We ran rigid-ion Morse (force field) on ordered Mg$_{0.5}$Zn$_{0.5}$O (P3m1, No. 156) (+1% (0001) biaxial strain) and found that its strain-induced change in total energy is 1.051 meV per atom and its direction-averaged in-plane stress σ$_{ip}$ (positive for tension) is 1.353 GPa.